Simulation summary

| formula | symmetry | functional | result |
|---|---|---|---|
| FrKH2 | R-3m, #166 | r2SCAN+rVV10 | computed least direct gap 2.48 eV; computed band gap with spin-orbit coupling 2.45 eV; computed least direct gap with spin-orbit coupling 2.47 eV |
| C18H10FeN6Ni | Pnnm | r2SCAN+rVV10 | mean Bader basin volume (Fe) 7.6 Å³; mean Bader basin volume (Ni) 12.6 Å³; mean Bader basin volume (C) 11.7 Å³; mean Bader basin volume (N) 15.5 Å³; mean Bader basin volume (H) 6.5 Å³ |
| lutetium niobate | P2/c, #13 | DFT-r2SCAN | mean Bader charge (Lu) 2.28 e; mean Bader charge (Nb) 2.83 e; mean Bader charge (O) -1.28 e |
| BaCaCdSe3 | Cmcm, #63 | r2SCAN+rVV10 | hole mass (along c) 0.53 m_e; hole mass (along a) 1.2 m_e; hole mass (along b) 1.9 m_e |
| calcium tellurite | Pnma, #62 | DFT-r2SCAN | electron effective mass 1.40 electron masses |
| Zr4Ru3Cu | Pmmm, #47 | DFT-r2SCAN | width of hyperbolic range 0.00 eV; mean interband ε2 from 800 to 2500 nm 34 |
| V12MnAl3 | Pmmm, #47 | DFT-r2SCAN | volume 13.5 Å³ per atom |
| ordered Ba0.5Sr0.5SnSe2 | P2/m, #10 | r2SCAN+rVV10 | electron effective mass 0.28 electron masses |
| MgRhCu2 | P4/mmm | DFT-r2SCAN | absorption of a small sphere in water (400 to 700 nm) 18 μm²/μm³; absorption of a small sphere in water (700 to 1350 nm) 6.0 μm²/μm³ |
| Ta6CoSn2 | P-62m, #189 | DFT-r2SCAN | mean Bader basin volume (Ta) 17.0 Å³; mean Bader basin volume (Co) 14.9 Å³; mean Bader basin volume (Sn) 22.3 Å³ |
| ThCF | C2/m, #12 | DFT-HSE06 | computed band gap with spin-orbit coupling 0.00 eV |
| Ba2MnSnSe5 | Cmc2_1, #36 | r2SCAN+rVV10 | states at the Fermi level 0.14 per eV per atom |